According to r2SCAN, an O atom (neighbours Zn at 1.92 Å (which has 4 O), Zn at 1.94 Å (4 O), Zn at 2.12 Å (4 O), In at 2.12 Å (5 O)) in InGaZnO4 (amorphous, quench rate = 3 K/ps) (quenched sample no. 4, free of defects) (remark: not checked against measurements; a learned potential made the glass) has an initial-state ΔBE(O 1s) vs. the O mean in the defect-free film of 0.33 eV.